the gas-phase reaction TiCp2(OiPr)2 → TiCp2(OH)(OiPr) + propene / r2SCAN-D4//PBE0-D3(BJ) (remark: not checked against measurements) / Δ‡H at 298 K (one step): 242.0 kJ/mol
gas-phase reaction EtCpH → cyclo[C(CHCH3)CHCHCHCH] + H2, EtCpH: 1-ethylcyclopentadiene / r2SCAN-D4//PBE0-D3(BJ) (remark: the same calculation in ωB97M-V missed its lab check on main-group barriers) / one-step enthalpy of activation, 298 K: 363.0 kJ/mol
gas-phase reaction HCl + Si(NH2)3 → H + SiCl(NH2)3, second reactant: a molecular model of a K centre, which is a threefold Si with an unpaired electron; surface modeled: silicon nitride / r2SCAN-D4//ωB97X-D3(BJ) (remark: not checked against measurements) / enthalpy of activation at 298 K (doublet pathway, from separated reactants): 11.0 kJ/mol
gas-phase proton-transfer reaction Pt(CH2CHCH2)2 + N2H4 → Pt(CH2CHCH2)(NH2NH) + CH3CHCH2 / r2SCAN-D4//ωB97X-D3(BJ) (remark: the same calculation in ωB97M-V missed its lab check on activation energies) / activation enthalpy ΔH‡ at 298 K for the singlet pathway from isolated reactants: 31.5 kJ/mol
the gas-phase reaction BCl2(NHMe) → BHCl2 + HN=CH2 / ωB97M-V//PBE0-D3(BJ) (remark: not checked against measurements) / Δ‡H at 298 K (one step): 273.4 kJ/mol / Δ‡G (one step, 298 K, 1 bar): 276 kJ/mol / Δ‡G (one step, 500 K, 1 bar): 277 kJ/mol / Δ‡G (one step, 700 K, 1 bar): 279 kJ/mol
the gas-phase reaction HfI4 + H2S → HfI3(SH) + HI / CCSD(T)//PBE0-D3(BJ) (remark: not checked against measurements; the barrier from the reactants' complex may be much higher) / single-step enthalpy barrier at 298 K from separated reactants: 72.3 kJ/mol
gas-phase ligand exchange Cu(iPr-amd) + SiH2Cl2 → CuCl + SiH2ClN(C(CH3)(NCH(CH3)2))(CH(CH3)2), iPr-amd: N,N'-diisopropylacetamidinate / r2SCAN-D4//ωB97X-D3(BJ) (remark: not checked against measurements; the saddle lies below the separated products; a lower saddle may exist) / activation enthalpy ΔH‡ at 298 K for the singlet pathway from isolated reactants: -67.8 kJ/mol
gas-phase reaction Se(OiPr)2 + H2O → Se(OH)(OiPr) + iPrOH / PBE0-D3(BJ) (remark: not checked against measurements; the barrier from the reactants' complex may be much higher) / single-step enthalpy barrier at 298 K from separated reactants: 111.7 kJ/mol / entropy of the transition state relative to the separated reactants at 298 K and 1 bar, single step: -151 J/(mol K)